- ordered Sc0.5In0.5N in Pmn2_1, No. 31: PBEsol (remark: without LO-TO splitting) highest-frequency Γ mode without LO–TO splitting 619 1/cm
- ordered Ga0.25Al0.75As0.75Sb0.25 in Cm, No. 8, -1.5% biaxial (100) strain at constant perpendicular cell length: PBEsol (remark: without LO-TO splitting) highest-frequency Γ mode without LO–TO splitting 366 1/cm